* the aqueous cleavage of the Si-N bond of Si(OH)3-NH2 (a cluster model of silicon nitride) by NH2OH (by its O), 3 further explicit waters, etchant at 1 mol/L, associative path: LC-ωPBE-D3(BJ)/SMD//B3LYP-D4 (remark: this method missed its lab check; ωB97M-V's Si-N barriers are far below those from measured etch rates) ΔG‡ at 25 °C (maximum rise in G from the reactants or any prior minimum) 50.9 kJ/mol, per-bond log10 TST rate (rate in s⁻¹) for 1 M etchant at T = 25 °C 3.9
* ScRh3C (Pm-3m), crystal structure from r2SCAN: LAK (remark: its Fermi surface is small, so slight doping could change this greatly) average Fermi velocity 3.59 ×10⁵ m/s
* OH-terminated amorphous HfO2 (6.7 OH nm⁻²), GeH4 adsorbed, lateral cell area: 1.19 nm²: transition-state theory on HSE06-D3(BJ)//r2SCAN+rVV10 (remark: not checked against measurements; one patch of a glass that a learned potential made) activation energy of non-dissociative desorption at 250 °C (Arrhenius) 0.41 eV, log10 of the rate coefficient for molecular desorption in s⁻¹ at 150 °C 9.0, log10 of the rate coefficient for molecular desorption in s⁻¹ at 250 °C 10.0, log10 of the rate coefficient for molecular desorption in s⁻¹ at 350 °C 10.6, log10 of the rate coefficient for molecular desorption in s⁻¹ at 450 °C 11.0
* the reaction Co(tmeda)Cl2* → Co(CH3N(CH3)CH2CHN(CH3)CH3)Cl2* + H* on Al/Co-terminated CoAl(110), tmeda: tetramethylethylenediamine: harmonic transition-state theory on optB88-vdW//rev-vdW-DF2 (remark: the same calculation in rev-vdW-DF2 missed its lab check on barriers) log₁₀ of the forward rate constant kf (s⁻¹) at 200 °C -6.3, log₁₀ of the forward rate constant kf (s⁻¹) at 300 °C -3.2, log₁₀ of the forward rate constant kf (s⁻¹) at 400 °C -1.0, common logarithm of the rate constant of the back reaction in s⁻¹ per site, at 300 °C and unit coverages -8.7, log10 of the probability of reaction per surface impingement from the gas at 300 °C -4.7
* a-InGaZnO (In:Ga:Zn = 1:3:2), O atom (bonded to 2 Ga and 1 Zn; 3.47 Å from the defect) at an O vacancy holding two H (charge +2; as one H on metal and a hydroxyl; the missing O was bonded to 2 Ga and 1 Zn; nearest metals Ga at 1.7 Å, Zn at 1.9 Å, Ga at 2.5 Å, Ga at 3.1 Å and In at 3.5 Å): LAK on r2SCAN geometries (remark: such values missed their lab check; a learned potential made the glass) ¹⁷O quadrupole coupling constant (C_Q) 5.46 MHz
* bcc tungsten (110) junction with an approximately 10 Å thick melt-quenched W2C film at the interface, min. energy over 3 small samples, stack read from bottom to top, orientation relationship: close-packed rows parallel: LAK + Landauer transport (remark: the same calculation in r2SCAN missed its lab check on sharp joins of pure metals; a learned potential made the glass; the film has reacted with the leads) area-normalized resistance 3.33 fΩ m², mean reflection coefficient for electrons 70.0 %, areal Landauer conductance 0.2103 ×10¹⁵ S/m²
* iridium (Fm-3m), vacancy on the Ir sublattice at the (111) intrinsic SF: PBEsol on r2SCAN geometries (remark: not checked against measurements) segregation energy at the site closest to the fault plane (negative = bound) -0.414 eV
* CH3CCH2 on Si-terminated C54-TiSi2(111): rev-vdW-DF2 adsorbate net charge from Bader charge analysis -1.39 e, ΔΦ upon adsorption (1 adsorbate per 1.36 nm²) -0.25 eV, highest harmonic vibrational frequency of the adsorbate 2989 cm-1
* substitutional Cl_O in the a-HfO2-based stack between TaN(001) electrodes, O excess 4.8 nm⁻², N = 8.0×10¹³ cm⁻², 2.0 Å from the electrode's outermost plane at interface 1, site with 2 Hf and 1 Ta bonds: HSE06 (remark: one site in one model; includes a wider rearrangement of the stack; only its sign was checked against measurements) ΔSBH for electrons (positive = increase in effective work function) -0.20 eV
* I* + NH3* → HI* + NH2* on Si-terminated tetragonal MoSi2(112): harmonic transition-state theory on r2SCAN+rVV10//rev-vdW-DF2 (remark: the same calculation in rev-vdW-DF2 missed its lab check on barriers; a lower minimum lies just before the saddle) log₁₀(k1/s⁻¹), forward step, per site with θ = 1 for each adsorbed reactant, T = 200 °C 0.6, log₁₀(k1/s⁻¹), forward step, per site with θ = 1 for each adsorbed reactant, T = 300 °C 2.8, log₁₀(k1/s⁻¹), forward step, per site with θ = 1 for each adsorbed reactant, T = 400 °C 4.4
* the aqueous reaction HCl + SiF2(OH)(OSiH3) → SiH3(OH) + SiF2Cl(OH), undissociated molecules at 1 mol/L in pure water, no explicit solvent: ωB97M-V/C-PCM//B3LYP-D4 (remark: checked against only a few measurements) change in Gibbs energy on reaction at 25 °C 32.4 kJ/mol
* amorphous In-Ga-Zn oxide (In:Ga:Zn = 1:1:4), In atom (neighbours O at 2.10, 2.11, 2.16, 2.24 and 2.25 Å; nearest metal Zn at 3.12 Å; 4.42 Å from the defect) at an O vacancy (charge +1; the missing O was bonded to 2 Ga and 2 Zn; nearest metals Ga at 1.8 Å, Ga at 1.9 Å, Zn at 2.5 Å, Zn at 2.7 Å and Zn at 3.3 Å): LAK on r2SCAN geometries (remark: not checked against measurements; a learned potential made the glass; it may ionize in a larger cell; the isotropic part lacks core polarization; this form is never the stable one in HSE06) isotropic part of the ¹¹⁵In hyperfine tensor 288 MHz, ¹¹⁵In A-tensor principal value (smallest by absolute value) 282 MHz, intermediate-magnitude principal value of the ¹¹⁵In hyperfine tensor 282 MHz, principal ¹¹⁵In hyperfine coupling constant of greatest magnitude 302 MHz